Calculations on the (110) surface of full-Heusler Ni2MnSn with r²SCAN yield a ΔE_ads(H2O) at the r²SCAN level of -0.56 eV, a ΔE_ads(NH3) at the r²SCAN level of -0.82 eV and a r2SCAN adsorption energy difference (H2O minus NH3) of 0.255 eV.
With r²SCAN, we obtain for Ni4Al (I4/m, #87) a magnetization M of 0.31 μB per atom.
With r²SCAN, we obtain for SrBiSbO6 (P312, #149) a volume of 15.3 Å3/atom.
Calculations on Sr7W4O19 (C2/m, #12) with r²SCAN yield a density of 6.91 g/cm³, a decomposition energy ΔE_d (compound minus competing phases) of 4 meV atom⁻¹ and a cohesive energy E_c of 6.23 eV atom⁻¹.
With r²SCAN+rVV10, we obtain for GaAlO3 (Pna21) a volume of 9.6 Å3/atom.
Calculations on HfTa2N (P4/nmm) with LDA yield a volume of 14.5 Å3/atom.
With r²SCAN, we obtain for NaWO3 (Pm-3m, #221) a calculated band gap E_g of 0.00 eV.
Calculations on InSeS (P2_1/c, #14) with G0W0@r²SCAN (with r²SCAN's spin-orbit coupling added) yield a calculated lowest direct energy gap at the G0W0 level including spin–orbit interaction of 2.52 eV and a calculated minimum direct gap minus fundamental gap from G0W0 with spin-orbit coupling of 0.30 eV.